Simulation summary

| crystal | symmetry | system | measured | theory | remark | result |
|---|---|---|---|---|---|---|
| ordered Ge1.5Si1.5N4 | R3, #146 | - | - | GGA-PBE | doubtful | harmonic average of the effective mass of holes over crystal directions 1.479 m_0 |
| LaYNb2O8 | P2, #3 | +1.5% equibiaxial strain in (100), other strain components zero | - | r²SCAN | - | harmonic average of the effective mass of holes over crystal directions 2.001 m_0; strain energy 5.349 meV/atom; mean biaxial stress (tension positive) 4.679 GPa |
| Sr2SnS4 | Ama2, #40 | -2% strain applied along the [100] axis | - | GGA-PBEsol | doubtful | harmonic average of the effective mass of holes over crystal directions 0.809 m_0 |
| 3C-SiC | F-43m, #216 | +3% isotropic strain within the (111) plane | unstrained SiC (3C, F-43m): hole mass 0.45 m_e | GFN1-xTB (tight binding) | - | harmonic average of the effective mass of holes over crystal directions 0.757 m_0; strain energy 29.43 meV/atom; mean biaxial stress (tension positive) 13.26 GPa |
| Al3As2Sb | P3m1 | +1% biaxial strain in the (0001) plane, other dimensions held | - | LDA | - | harmonic average of the effective mass of holes over crystal directions 0.272 m_0; strain energy 2.331 meV/atom; mean biaxial stress (tension positive) 1.583 GPa |
| In2ClI | Amm2 | - | - | WC | - | harmonic average of the effective mass of holes over crystal directions 0.312 m_0 |
| Ti3GeO8 | P3m1, #156 | - | - | optB88-vdW | doubtful | harmonic average of the effective mass of holes over crystal directions 1.326 m_0 |
| Rb2PtC2 | P-3m1, #164 | - | - | GGA-PBEsol | doubtful | harmonic average of the effective mass of holes over crystal directions 0.422 m_0 |
| HfTiO4 | P-4m2 | - | - | mBJ | doubtful | harmonic average of the effective mass of holes over crystal directions 1.562 m_0 |
| ordered Na0.5Li0.5H | P4/mmm, #123 | +2% equibiaxial strain in (001), other strain components zero | - | r²SCAN | - | harmonic average of the effective mass of holes over crystal directions 0.766 m_0 |
| SnZnO2 | P4/nmm | - | - | r2SCAN+D3(BJ) | - | harmonic average of the effective mass of holes over crystal directions 0.631 m_0 |
| hexagonal La2O3 | P-3m1 | +1.6% biaxial strain in the (0001) plane, other dimensions held | - | TPSS | - | harmonic average of the effective mass of holes over crystal directions 1.914 m_0 |